DFT results

DFT (r2SCAN) predicts that MgZrZn17 (R3m, no. 160) has a CIELAB lightness L* of 85, a CIE a* of 0.00, a CIELAB b* of -3 and a CIELAB chroma C* of 3.
DFT (r2SCAN) predicts that VMnCo4Si2 (R-3m, no. 166) has a CIELAB lightness L* of 75, a CIE a* of 0.00, a CIELAB b* of -10 and a CIELAB chroma C* of 10.